First-principles data

Formula  Symmetry  System  Theory  Remark  Surface energy [J/m2]
CSi2  Imma  (110) surface, 11.3 Å film  PBEsol  -  1.44
Pd2Si  P-62m  (10-10) surface, 5.6 Å film  PBEsol  doubtful: it includes the strain energy of another functional's geometry  1.90